Computed values

HSE06@PBE gives a 2D form of Bi2Se2Te (ε_biax = -2% in plane) an E_vac − E_VBM of 6.16 eV.

PET-MAD-S 1.6 (machine-learned potential) predicts that cubic BaTiO3 (space group Pm-3m) (+1% uniaxial strain along [110], other dimensions held) has a min. optical phonon freq. at Γ (imag. as negative) of -237.6 cm^-1.